Simulation summary

Calculations on an H-decorated V_Si near the Si₃N₄/Si(001) interface (d_int = 3.8 Å (in Si, from interface #1)) with TASK (remark: one site in one model; the passivant doesn't stay bonded at the defect; includes a wider rearrangement of the stack; the same calculation in HSE06 missed its lab check) yield a (+1/0) charge transition level above the Si VBM of 0.41 eV.
Calculations on the band of the bend of NH bonded to C and two Co (the 3rd highest in wavenumber of 3 such; one mode per cell) at the reacting site after the step aniline → NHPh* + H* (aniline dissociates at a bond to H) on bare (0001)-oriented Co (0.8 nm² surface cell) with rev-vdW-DF2 (remark: not checked against measurements; the product may have lower forms) yield a surface-normal component of the infrared intensity per cell of 1.7 km/mol.
With r²SCAN ΔSCF, we obtain for a defect pair of strontium substituting for lanthanum and an interstitial hydrogen atom in hexagonal La₂O₃ (P3̄m1, No. 164) (charge 0, atom: Sr with 7 O at 2.35 to 2.97 Å and 1 H at 2.36 Å, part of the defect) (remark: such values missed their lab check, which had only other elements) a Sr 3d core-level binding energy shift relative to substitutional Sr on the La site in charge state -1 of 0.11 eV, an initial-state contribution to the Sr 3d core-level shift relative to substitutional Sr on the La site in charge state -1 of 0.14 eV and a core-hole screening contribution to the Sr 3d binding-energy shift with respect to substitutional Sr_La with charge -1 of -0.03 eV.
Calculations on surface decomposition of CH₂CCH* to CH₂CC* + H* on the Al termination of Ni₂Al₃(101̄1) with rev-vdW-DF2 (remark: this method missed its lab check) yield a forward activation barrier from the adsorbed reactant of 1.57 eV.
Calculations on Sb-doped GaN (P63mc, 6.25% of N sites substituted, 2.7×10²¹ cm⁻³) (periodic neutral impurities, r2SCAN lattice of the undoped host, spin-orbit coupling neglected) with HSE06 on r²SCAN geometries (remark: not checked against measurements; the valence band edge is ill-defined) yield a computed mean energy of the third-lowest Sb p level in the gap (above the valence band edge) of 1.83 eV, a computed bottom of the third-lowest Sb p level in the gap (above the valence band edge) of 1.82 eV, a computed top of the third-lowest Sb p level in the gap (above the valence band edge) of 1.84 eV, a filling of the third-lowest Sb p level in the gap of 100 % and a share on Sb of the third-lowest Sb p level in the gap of 44 %.
With PBE0-D3(BJ)//ωB97X-D3(BJ), we obtain for the gas-phase dissociative ionization e⁻ + SnMe2(NMe2) → SnMe2 + NMe2⁺ (rearranged) + 2 e⁻ (remark: not checked against measurements) an Eth (thermochemical, 0 K) of 7.45 eV.
With rev-vdW-DF2, we obtain for CHOH adsorbed on the (111) face of iridium with an existing adlayer of 1.9 EtCp/nm² (supercell area of 1.61 nm²) a d_min(C–Ir), adsorbate C to surface Ir of 1.89 angstrom, a C–H bond length in the adsorbate of 1.10 angstrom, a C–O bond length in the adsorbate of 1.33 angstrom and an O–H bond length in the adsorbate of 1.01 angstrom.
Calculations on Ca on Al's site in wurtzite AlN (P63mc) (charge 0, spin 1/2, about Cs symmetry, nucleus: Al with 4 N at 1.86 to 1.94 Å, 1.94 Å from the atom with the most spin) with PBEsol on HSE06 geometries (remark: the isotropic part lacks core polarization) yield a ²⁷Al isotropic hyperfine coupling constant of -15.0 MHz and a ²⁷Al anisotropic hyperfine constant b (A∥ = a + 2b) of 0.62 MHz.
With RPBE//r²SCAN+rVV10, we obtain for the etch step *OH + *OH → *O + H2O(g) (H2O forming from OH and a neighbouring OH; once the site has reacted with 2 HCl) on bare (001)-oriented monoclinic ZrO₂ surface (cell area 1.07 nm²) (remark: not checked against measurements; the initial surface may have a lower form; the surface is metastable, as it has a lower form) an energy barrier of 1.11 eV and an overall reaction barrier, taken as the greatest climb from any state to a later one on the energy profile including desorption of 1.11 eV.
With HSE06-D3(BJ)//r²SCAN+rVV10, we obtain for the reaction O-H* + SiH2Cl2 → O-SiH2Cl* + HCl (first ligand exchange) on In₂O₃(111) (bixbyite, hydroxylated, 3.4 bridging OH per nm²) (cell area 1.78 nm²) (remark: r2SCAN+rVV10 missed its lab check on barriers; a higher saddle may lie on the way; other bonds change too; the saddle covers only part of the step) an overall barrier for reaction and desorption, taken as the largest uphill energy difference from any earlier to any later state of 1.08 eV.
Calculations on Hf on Al's site next to a vacancy of La in rhombohedral LaAlO3 (R-3c) (charge -2) with r²SCAN yield a Bader charge on a single O atom at 1.7 Å from the defect centre of -1.43 e, a Bader charge on a single O atom at 1.8 Å from the defect centre of -1.44 e, a Bader charge on a single O atom at 2.0 Å from the defect centre of -1.44 e, a Bader charge on a single O atom at 3.1 Å from the defect centre of -1.56 e, an O Bader charge averaged over 2 atoms of the type with the lower signed value among 2 types 3.2 Å from the defect center of -1.55 e and a q_Bader(O) for one atom 3.2 Å from the defect center (higher of 2 distinct values at this distance) of -1.47 e.
With r²SCAN, we obtain for interstitial As in wurtzite ZnO (P63mc) (charge +3) (remark: its structure depends on the supercell's size) a separation between the arsenic atom and each of its 2 nearest oxygen atoms of 1.80 angstrom, a radial force constant kr between As and each of its 2 nearest O neighbours of 16.1 eV/Å², a distance between As and its 3rd closest O neighbor of 1.87 angstrom and an As–O stretching force constant for the 3rd nearest O atom of 10.5 eV/Å².
With r²SCAN, we obtain for a defect pair of nitrogen substituting for oxygen and sulfur substituting for oxygen in beta-Ga₂O₃ (most stable configuration of each charge state) (remark: not checked against measurements) an Ω_rel for q = -1 with EF at the valence-band maximum of 14.5 Å3, a relaxation volume ΔV_rel of the -1 charge state, Fermi energy at the conduction band edge of 7.3 Å3, a dΔE_f/dε for (001) in-plane biaxial strain (positive in tension), q = -1, εF = 0 at the VBM of -170 meV/% and a dE_f/dε (uniaxial stress ∥ [100], tensile ε > 0, q = -1, EF = E_VBM) of -31 meV/%.
Calculations on an N atom (bonded to 1 H at 1.00 Å and 3 Ga at 1.96 Å; bonded to the added H; 1.4 Å into the GaN from the interface at the Ga face (0001) of GaN) at interstitial H (charge +1; 2.4 Å into the GaN from the interface at the Ga face (0001) of GaN) in a stack of Al₀.₂₅Ga₀.₇₅N/GaN(0001) with the Al₀.₂₅Ga₀.₇₅N coherently strained to the substrate with HSE06 ΔSCF (remark: atoms' shifts narrowly missed their lab check; one small model of the interface; the alloy is an ordered stand-in) yield a N 1s core-level shift relative to the same atom in the defect-free structure of 1.27 eV.
With HSE06 ΔSCF, we obtain for a Si atom (bonded to 3 O at 1.61 to 1.66 Å and 1 Si at 2.41 Å; 1.3 Å from the defect's centre; 3.6 Å into the amorphous SiO2 from the interface at the Si face (0001) of 4H-SiC) at an O vacancy (charge +2; 2.7 Å into the amorphous SiO2 from the interface at the Si face (0001) of 4H-SiC) in a stack of SiO2 on the polar faces of 4H-SiC (remark: atoms' shifts narrowly missed their lab check; one small model of the interface; the frozen core made Si's shifts 12% too large in test molecules; includes this model's interface dipole; not converged with the cell's size) a Si 2p XPS chemical shift from the mean binding energy in the defect-free 4H-SiC interior of 1.90 eV.
With r²SCAN with half a core hole, we obtain for an O atom (neighbours Zn at 2.00 Å (which has 4 O), Zn at 2.08 Å (6 O), In at 2.11 Å (5 O), In at 2.16 Å (5 O); 2.46 Å from the defect) at an O vacancy (charge +2; the missing O was bonded to 2 In and 1 Zn; nearest metals In at 2.3 Å, Zn at 2.6 Å, Zn at 2.8 Å, In at 2.9 Å and Zn at 3.2 Å) in amorphous mixed oxide of indium, gallium and zinc in the atomic proportions 2:1:2 (remark: such values missed their lab check; a learned potential made the glass) an O K-edge XANES onset shift (same atom, with defect minus without) of -0.71 eV and an O K-edge XAS centroid shift vs. the same atom in the defect-free structure of -0.49 eV.